HISS predicts that Zn2HgBa in R3m has a density of states within about 0.2 eV of the Fermi level of 0.568 states/eV per atom and a mean Fermi velocity of 5.094 10⁵ m/s.